According to r²SCAN, Sc2Se3 (scandium sesquiselenide) [Fddd, no. 70] has a heat of formation of -1.97 eV per atom.
According to r²SCANh, Zn4ZrTi3N8 [P3m1] has a heat of formation of -1.06 eV per atom.